DFT results

[BEEF-vdW on rev-vdW-DF2 geometries] clean rutile TiO2(110) slab, ordered monolayer of the phosphonic acid C4H11O3P (R-PO(OH)2 → RPO3H* + H*, R = butyl, H* on a surface anion), molecules packed at 2.61 per nm², 1 to a cell (remark: this kind of calculation missed its lab check; sensitive to the slab's thickness; such changes were mostly too negative): work function change upon coating (vacuum level shift, no band bending) = -1.12 eV
[optB88-vdW on rev-vdW-DF2 geometries] clean Ir(111), ordered monolayer of the thiol C11H24S (R-SH → RS* + ½ H2, R = undecyl), molecules packed at 3.93 per nm², 1 to a cell (remark: this kind of calculation missed its lab check; such changes were mostly too negative; noisy by about 0.05 eV): work function shift relative to the uncoated surface = -1.91 eV
[r2SCAN+rVV10 on rev-vdW-DF2 geometries] bare tetragonal SrTiO3(001), SrO-ended, ordered monolayer of the amine C6H7N (R-NH2 → RNH2*, R = phenyl), molecules packed at 4.95 per nm², 3 to a cell (remark: this kind of calculation missed its lab check; such changes were mostly too negative; protons moved, so the layer isn't quite the equation's product): work function change upon coating (vacuum level shift, no band bending) = 1.74 eV
[rev-vdW-DF2] clean Mo(110), ordered monolayer of the carboxylic acid C7H5F9O2 (R-COOH → RCOO* + ½ H2, R = 1H,1H,2H,2H-perfluorohexyl), molecules packed at 2.86 per nm², 1 to a cell (remark: this kind of calculation missed its lab check; such changes were mostly too negative; a carboxylate has bent over, and binds through its carbon too): work function shift relative to the uncoated surface = 0.65 eV
[BEEF-vdW on rev-vdW-DF2 geometries] clean Rh(111), ordered monolayer of the amine C12H27N (R-NH2 → RNH2*, R = dodecyl), molecules packed at 4.02 per nm², 1 to a cell (remark: this kind of calculation missed its lab check; such changes were mostly too negative): work function shift relative to the uncoated surface = -2.79 eV
[rev-vdW-DF2] bare AlN(10-10), ordered monolayer of the carboxylic acid C13H10O2 (R-COOH → RCOO* + H*, R = biphenyl-4-yl, H* on a surface anion), 4.32 molecules per nm², 2 per cell (remark: this kind of calculation missed its lab check; such changes were mostly too negative): work function change upon coating (vacuum level shift, no band bending) = -1.41 eV
[r2SCAN+rVV10 on rev-vdW-DF2 geometries] clean alpha-Al2O3 (0001), ordered monolayer of the phosphonic acid C6H2F5O3P (R-PO(OH)2 → RPO3H* + H*, R = pentafluorophenyl, H* on a surface anion), molecules packed at 2.04 per nm², 2 to a cell (remark: this kind of calculation missed its lab check; such changes were mostly too negative; protons moved, so the layer isn't quite the equation's product; includes a rearrangement of the surface): work function change upon coating (vacuum level shift, no band bending) = 1.12 eV
[optB88-vdW on rev-vdW-DF2 geometries] clean rutile SnO2(110) slab, ordered monolayer of the carboxylic acid C8H8O2 (R-COOH → RCOO* + H*, R = benzyl, H* on a surface anion), molecules packed at 3.11 per nm², 2 to a cell (remark: this kind of calculation missed its lab check; sensitive to the slab's thickness; such changes were mostly too negative): work function change upon coating (vacuum level shift, no band bending) = -1.58 eV
[rev-vdW-DF2] bare ZrN(100) surface, ordered monolayer of the amine C6H7N (R-NH2 → RNH2*, R = phenyl), molecules packed at 3.82 per nm², 2 to a cell (remark: this kind of calculation missed its lab check; such changes were mostly too negative): work function shift relative to the uncoated surface = -0.51 eV
[r2SCAN+rVV10 on rev-vdW-DF2 geometries] pristine (001) facet of monoclinic-phase ZrO2, ordered monolayer of the amine C8H19N (R-NH2 → RNH2*, R = octyl), molecules packed at 2.48 per nm², 2 to a cell (remark: this kind of calculation missed its lab check; such changes were mostly too negative; the surface may rebuild to a lower form; includes a rearrangement of the surface): work function change upon coating (vacuum level shift, no band bending) = -1.60 eV
[r2SCAN+rVV10 on rev-vdW-DF2 geometries] bare β-Ga2O3(010), ordered monolayer of the thiol C4H10S (R-SH → RS* + H*, R = butyl, H* on a surface anion), molecules packed at 1.46 per nm², 1 to a cell (remark: this kind of calculation missed its lab check; such changes were mostly too negative): work function change upon coating (vacuum level shift, no band bending) = -1.52 eV
[r2SCAN+rVV10 on rev-vdW-DF2 geometries] clean Ta(110), ordered monolayer of the carboxylic acid C5H10O2 (R-COOH → RCOO* + ½ H2, R = butyl), molecules packed at 5.21 per nm², 2 to a cell (remark: this kind of calculation missed its lab check; such changes were mostly too negative; a carboxylate has bent over, and binds through its carbon too): work function shift relative to the uncoated surface = -1.46 eV
[optB88-vdW on rev-vdW-DF2 geometries] bare tetragonal W2N(001), of the β-Mo2N type, ordered monolayer of the carboxylic acid C19H38O2 (R-COOH → RCOO* + ½ H2, R = octadecyl), 3.64 molecules per nm², 2 per cell (remark: this kind of calculation missed its lab check; such changes were mostly too negative; noisy by about 0.05 eV): work function shift relative to the uncoated surface = -1.22 eV
[optB88-vdW on rev-vdW-DF2 geometries] clean wurtzite ZnO(10-10), ordered monolayer of the phosphonic acid C11H23O3P (R-PO(OH)2 → RPO3H* + H*, R = undec-10-enyl, H* on a surface anion), molecules packed at 2.98 per nm², 1 to a cell (remark: this kind of calculation missed its lab check; such changes were mostly too negative): work function change upon coating (vacuum level shift, no band bending) = -0.45 eV
[BEEF-vdW on rev-vdW-DF2 geometries] bare θ-TaN(0001), ending in Ta, ordered monolayer of the phosphonic acid C6H7O3P (R-PO(OH)2 → RPO3H* + ½ H2, R = phenyl), 3.84 molecules per nm², 2 per cell (remark: this kind of calculation missed its lab check; such changes were mostly too negative; not every molecule is bonded to the surface; a ring has leant over, and binds through its carbons; a proton has passed between the heads, so the equation gives their average form): work function shift relative to the uncoated surface = -0.17 eV
[optB88-vdW on rev-vdW-DF2 geometries] bare Au(111), ordered monolayer of the amine C18H39N (R-NH2 → RNH2*, R = octadecyl), 3.92 molecules per nm², 2 per cell (remark: this kind of calculation missed its lab check; such changes were mostly too negative; noisy by about 0.05 eV; without the herringbone reconstruction; not every molecule is bonded to the surface): work function shift relative to the uncoated surface = -2.07 eV
[r2SCAN+rVV10 on rev-vdW-DF2 geometries] bare RuO2(110) surface, ordered monolayer of the phosphonic acid C8H19O3P (R-PO(OH)2 → RPO3H* + H*, R = octyl, H* on a surface anion), molecules packed at 3.4 per nm², 2 to a cell (remark: this kind of calculation missed its lab check; r2SCAN+rVV10's magnetism here may be an artefact; such changes were mostly too negative; without spin, though the layer may be magnetic): work function shift relative to the uncoated surface = -0.20 eV
[BEEF-vdW on rev-vdW-DF2 geometries] bare TiN(100) surface, ordered monolayer of the thiol C6H5F9S (R-SH → RS* + ½ H2, R = 1H,1H,2H,2H-perfluorohexyl), molecules packed at 3.74 per nm², 2 to a cell (remark: this kind of calculation missed its lab check; such changes were mostly too negative): work function shift relative to the uncoated surface = 2.67 eV
[BEEF-vdW on rev-vdW-DF2 geometries] clean Ru(0001), ordered monolayer of the carboxylic acid C19H38O2 (R-COOH → RCOO* + ½ H2, R = octadecyl), molecules packed at 4.54 per nm², 2 to a cell (remark: this kind of calculation missed its lab check; such changes were mostly too negative): work function shift relative to the uncoated surface = -1.45 eV
[optB88-vdW on rev-vdW-DF2 geometries] clean Ag(111), ordered monolayer of the carboxylic acid C13H10O2 (R-COOH → RCOO* + ½ H2, R = biphenyl-4-yl), molecules packed at 3.97 per nm², 2 to a cell (remark: this kind of calculation missed its lab check; such changes were mostly too negative; noisy by about 0.05 eV): work function shift relative to the uncoated surface = -0.72 eV
[rev-vdW-DF2] clean Ti(0001), ordered monolayer of the amine C6H7N (R-NH2 → RNH2*, R = phenyl), molecules packed at 4.49 per nm², 2 to a cell (remark: this kind of calculation missed its lab check; r2SCAN+rVV10's magnetism here may be an artefact; such changes were mostly too negative; not every molecule is bonded to the surface; a ring has leant over, and binds through its carbons; without spin, though the layer may be magnetic): work function shift relative to the uncoated surface = -1.80 eV
[rev-vdW-DF2] H-capped diamond(111), each top C atom bonded to exactly one H, ordered monolayer of the alkene C14H28 (C-H* + R-CH=CH2 → C-CH2CH2R*, R = dodecyl), molecules packed at 3.65 per nm², 1 to a cell (remark: this kind of calculation missed its lab check; such changes were mostly too negative): work function change upon coating (vacuum level shift, no band bending) = -0.39 eV
[BEEF-vdW on rev-vdW-DF2 geometries] clean Ni(111), ordered monolayer of the carboxylic acid C13H10O2 (R-COOH → RCOO* + ½ H2, R = biphenyl-4-yl), molecules packed at 3.21 per nm², 1 to a cell (remark: this kind of calculation missed its lab check; such changes were mostly too negative): work function shift relative to the uncoated surface = -1.12 eV
[rev-vdW-DF2] H/Si(110) (1 ML, on-top sites), ordered monolayer of the alkene C14H28 (Si-H* + R-CH=CH2 → Si-CH2CH2R*, R = dodecyl), molecules packed at 4.79 per nm², 2 to a cell (remark: this kind of calculation missed its lab check; such changes were mostly too negative): work function change upon coating (vacuum level shift, no band bending) = -0.72 eV